fluorinated monoclinic HfO₂(1̄11) surface with 18.3 F atoms per nm², one impact of a neutral 50 eV Xe atom, incident along the surface normal, aim point 0.1 Å from the topmost Hf, trajectory 0.54 Å from F (1.8 Å above the top) and 0.10 Å from a top Hf, T = 0 K / r²SCAN molecular dynamics (remark: one trajectory, not a mean) / kinetic energy of the atoms that stay (at the run's end, after 550 fs): 9.25 eV / gain in potential energy (at the run's end, after 550 fs): 13.71 eV / energy carried off by the damping that stands for the surrounding solid (at the run's end, after 550 fs): 26.15 eV